Calculated properties

We ran r²SCAN+rVV10 on tetragonal SrCuAgSb₂ (space group I4̄m2) and found that its density of states at the Fermi energy including spin-orbit interaction is 0.38 per eV per atom.
When Ag2BiCl6 (space group P42/mnm) is calculated with r²SCAN+rVV10, the density of states at the Fermi energy including spin-orbit interaction is 0.50 per eV per atom.
We ran r²SCAN+rVV10 on trigonal LiTlInCl₆ (space group P312) and found that its density of states at the Fermi energy including spin-orbit interaction is 0.06 per eV per atom.
We ran r2SCAN on HfTaMn (space group Imma) and found that its density of states at the Fermi energy including spin-orbit interaction is 0.77 per eV per atom and its atomization energy per atom with SOC is 5.66 eV atom⁻¹.
When orthorhombic PtInGa₂ (space group Cmcm) is calculated with r2SCAN, the density of states at the Fermi energy including spin-orbit interaction is 0.25 per eV per atom.
We ran r²SCAN+rVV10 on monoclinic TlAgPdBr₅ (space group C2/c) and found that its density of states at the Fermi energy including spin-orbit interaction is 0.07 per eV per atom.
We ran r2SCAN on Rh3IrGe4 (space group Pm) and found that its density of states at the Fermi energy including spin-orbit interaction is 0.47 per eV per atom.
When tetragonal Pd₇ZnSb₂ (space group I4/mmm) is calculated with r2SCAN, the density of states at the Fermi energy including spin-orbit interaction is 0.34 per eV per atom.